DFT results

## orthorhombic Ga4N2AsSb (Pmm2, No. 25)
HSE06 results
N(E) within ~0.2 eV of EF: 0.149 states/eV per atom